Computed values

* ZnTi<sub>3</sub>C<sub>2</sub> MAX phase, compare: mixture: BEEF-vdW against the same mixture relaxed again energy in BEEF-vdW above the mixture of its competing phases 6 meV per atom